Task: estimate the PBEsol result for Mg4LaSi3 (P4/mmm).
Answer: single-crystal elastic constant C33 112.8 GPa, single-crystal elastic constant C44 35.35 GPa, ν_H 0.242, polycrystalline P-wave velocity 6.090 km s⁻¹, isotropic aggregate V_S 3.551 km s⁻¹ and elastic Debye temperature θ_D 425.2 K